Simulation summary

| Crystal | System | Theory | Remark | Result |
|---|---|---|---|---|
| atomic selenium (one atom) on a freestanding monolayer h-BN nanosheet with a single N-site vacancy | the relaxed defect's two sides differ, and one is called the upper | HSE06-D3(BJ) on r2SCAN+rVV10 geometries | r2SCAN+rVV10 missed the one such barrier measured; only between two bound sites, not for getting free; leaving the opening costs more; partly strain, at r2SCAN+rVV10's lattice constant | barrier to pass through the sheet from where it lands (from above) 3.26 eV; barrier to pass through the sheet from where it lands (from below) 3.26 eV |
| single Ca atom on a freestanding hexagonal-phase SiO$_2$ bilayer, pristine | - | rev-vdW-DF2 on r2SCAN+rVV10 geometries | not checked against measurements | barrier to pass through the sheet from where it lands 1.53 eV |
| single Cs adatom on free-standing monolayer h-BN containing a B monovacancy with its 3 edge atoms substituted by O | - | HSE06+rVV10 on r2SCAN+rVV10 geometries | not checked against measurements | barrier to pass through the sheet from where it lands 7.54 eV |
| Fe adatom on a free-standing GaSe monolayer containing a single top-layer Se vacancy | - | rev-vdW-DF2 on r2SCAN+rVV10 geometries | not checked against measurements; a trap on the path costs more to leave; from below, a trap on the path costs more to leave; leaving the opening costs more | barrier to pass through the sheet from where it lands (from above) 0.98 eV; barrier to pass through the sheet from where it lands (from below) 0.27 eV |
| one Na atom on free-standing monolayer 1H-MoS2 with a 21.8° tilt boundary of pentagons and heptagons, with Mo-Mo bonds | - | HSE06+rVV10 on r2SCAN+rVV10 geometries | not checked against measurements | barrier to pass through the sheet from where it lands 4.59 eV |
| one Li atom on free-standing monolayer 1T-TiS2 with two S vacancies, one in each face and as close as they can be | - | rev-vdW-DF2 on r2SCAN+rVV10 geometries | not checked against measurements; the empty opening is metastable; assumes that the spin changes freely | barrier to pass through the sheet from where it lands 1.40 eV |
| Cu (single atom) / free-standing pristine 1L GaS | - | HSE06+rVV10 on r2SCAN+rVV10 geometries | not checked against measurements; may not be converged | barrier to pass through the sheet from where it lands 0.53 eV; barrier to pass through the sheet from its deepest site 0.96 eV |
| Li single atom on a free-standing 1H-TaS$_2$ monolayer with a single O-for-S substitution in the top S layer | - | rev-vdW-DF2 | not checked against measurements | barrier to pass through the sheet from where it lands (from above) 3.92 eV; barrier to pass through the sheet from where it lands (from below) 3.81 eV |